{"formula": "Y-Zn compound YZn3", "sg": "#62", "xc": "DFT-r2SCAN", "interband ε2 (0.5 eV)": 57, "interband ε2 (0.75 eV)": 41, "interband ε2 (1 eV)": 40, "interband ε2 (1.25 eV)": 34, "interband ε2 (1.5 eV)": 26, "interband ε2 (2 eV)": 20}